Ba3CaTe3Se (Amm2) by HSE06 hybrid DFT (remark: doubtful) -> average electron effective mass 0.37 mₑ
CSc$_{5}$ (R$\bar{3}$m) by HSE06 hybrid DFT -> calculated energy band gap 0.00 eV